compound	symmetry	theory	result
As2LaRh2	I4/mmm, #139	r2SCAN meta-GGA	real part of the relative permittivity at 633 nm 0.18; imaginary part of the dielectric constant at a wavelength of 633 nm 15
Ca2Co	C2/m, #12	r2SCAN+rVV10	elastic constant C44 17.1 GPa; elastic constant C55 15.1 GPa; elastic constant C66 6.6 GPa; elastic constant C15 0.9 GPa; elastic constant C25 -5.7 GPa; elastic constant C35 -4.7 GPa
Br4CoCsTl	P21/m, #11	r2SCAN+U+rVV10	separation of the two highest valence bands in the VBM spin channel 0.21 eV
Cd2H2O3	P-3m1, #164	HSE06 hybrid DFT	computed minimum direct energy gap 2.24 eV; computed band gap in the presence of spin-orbit coupling 2.21 eV
Ga4PtSr2Zn3	P-4m2, #115	r2SCAN meta-GGA	small-sphere absorption in water over the 400–700 nm range 22 μm²/μm³; small-sphere absorption in water over the 700–1350 nm range 4.6 μm²/μm³
Au2Ca3Si3	Cmcm, #63	r2SCAN meta-GGA	R at λ = 450 nm 46 %; R at λ = 550 nm 49 %; R at λ = 633 nm 45 %; R at λ = 650 nm 45 %
La6BiSb3As2	C2/m	r2SCAN+rVV10	volume 33.2 A^3/atom
SbZnZr4	P4/mcc, #124	r2SCAN meta-GGA	real part of the relative permittivity at 633 nm 1.9; imaginary part of the dielectric constant at a wavelength of 633 nm 21